Computed values

When Zn2SSe (space group Pmm2) is calculated with PBEsol, the lowest zone-center optical phonon frequency (negative if imaginary) is 49.58 1/cm, the orientation-averaged phonon thermal conductivity at 300 K is 14.19 W/m·K and the isotropic average of the lattice thermal conductivity tensor at 300 K in the absence of isotopic disorder is 14.74 W/m·K. We ran vdW-DF3-opt2 on IrGaGe (space group F-43m) and found that its lowest zone-center optical phonon frequency (negative if imaginary) is 154.9 1/cm. We ran sX-LDA on Mg3BeP2N6 (space group P1) and found that its theoretical energy gap is 5.07 eV. We ran r2SCAN on MgMnAu3Sn (space group R3m) (remark: not the ground state) and found that its volumetric mass density is 11.21 g/cm³, its mean nearest-neighbour distance is 2.856 Å, its length of lattice vector a is 5.517 Å, its unit-cell edge length c is 13.30 Å, its mean bond length at the Mn site for 6-fold coordination is 2.730 Å and its mean bond length at the Au site for 6-fold coordination is 2.749 Å. When Fr2Rb4IBr5 (space group C2/m) is calculated with HSE06 (remark: doubtful: it includes the strain energy of another functional's geometry), the energy relative to the composition-weighted average of FrRb2Br3 and FrRb2I3 in their P-3m1 forms is 3.760 meV/atom. When CsK2AsO4 (space group I-42m) (at 5 GPa) is calculated with PBEsol, the lowest zone-center optical phonon frequency (negative if imaginary) is 55.30 1/cm, the mean clamped-ion dielectric constant is 2.870, the directionally averaged long-wavelength refractive index is 1.694 and the birefringence Δn (ne − no) is -0.002. When tetragonal FeSi2 (-1% uniaxial strain along [001]) is calculated with HSEsol, the theoretical energy gap is 0.00 eV. Measurements on unstrained FeSi2 (Cmce) find a band gap of 0.88 eV (thermal gap extrapolated to 0 K, intrinsic resistivity). When LaPt5Al2 (space group I4/mmm) is calculated with PBEsol, the bulk modulus B is 176 GPa. When NaBa2AgBr6 (space group R3) (at 1 GPa) is calculated with HSE06, the theoretical direct band gap is 4.340 eV. When Sn4CdSeTe4 (space group R3m) is calculated with r2SCAN+rVV10, the enthalpy of formation is -0.33 eV/atom. When Sc2Co3Ir (space group R-3m) is calculated with mBEEF (remark: doubtful: it includes the strain energy of another functional's geometry), the enthalpy of formation is -0.45 eV/atom. We ran HSE06+D3(BJ) on 2H-WS2 (space group P63/mmc) (+1% uniaxial strain along [1-100]) and found that its theoretical energy gap is 1.55 eV. When unstrained WS2 (2H, P63/mmc) is measured, the band gap is 1.35 eV (bulk). When KNa2TlBrCl3 (space group Pm) (-1.5% biaxial strain in the (001) plane) is calculated with CAM-B3LYP, the theoretical direct band gap is 7.401 eV, the E(ε) − E(0) is 1.277 meV/atom and the ⟨σ∥⟩ (tension positive) is -0.484 GPa. When Be2SnGeAs4 (space group I-4) (+2% biaxial strain in the (001) plane, other dimensions held) is calculated with PET-OMat-S (machine-learned potential), the E(ε) − E(0) is 7.549 meV/atom and the ⟨σ∥⟩ (tension positive) is 2.698 GPa. When Sr3Sn2O7 (space group Cmmm) is calculated with rigid-ion Morse (force field) (remark: without LO-TO splitting), the ω_max(Γ) is 813 1/cm. When Cd3HgS3Se (space group P3m1) is calculated with Stillinger-Weber (force field), the C44 is 31.14 GPa, the Hill-averaged Poisson ratio is 0.264, the aggregate compressional wave velocity VP is 4.287 km/s, the transverse acoustic velocity vT in polycrystalline form is 2.428 km/s and the Debye temperature from elastic constants is 272.8 K. We ran HSE06 on Sr4ZnO5 (space group I4) and found that its enthalpy of formation is -2.41 eV/atom. We ran HSE06 on hcp Ni (space group P63/mmc) (+3% shear strain between [1-100] and [11-20]) (remark: doubtful: the cell isn't fully relaxed) and found that its magnetic moment is 0.91 μB per atom. When unstrained Ni (Fm-3m) is measured, the saturation moment per atom is 0.604 μB (extrapolated to 0 K). We ran LDA on InGeGaTe3 (space group I4mm) and found that its theoretical energy gap is 0.00 eV. When LaAuSe2 (space group Pnnm) (-4.5% biaxial strain in the (010) plane) is calculated with HSE06 (remark: without LO-TO splitting), the ω_max(Γ) is 233 1/cm. When BaBiO3 (space group R3) is calculated with PBEsol, the theoretical direct band gap is 1.673 eV. We ran ωB97X on InAl2N3 (space group P-3m1) (at 6 GPa) and found that its theoretical energy gap is 8.90 eV. We ran r2SCAN on Cu3AsSe2S2 (space group Cmm2) and found that its mean bond length at the Se site for 4-fold coordination is 2.407 Å. We ran MACE-MPA-0+D3(BJ) (machine-learned potential) on CdHgZn3S3Te2 (space group Cm) and found that its lowest zone-center optical phonon frequency (negative if imaginary) is 29.30 1/cm.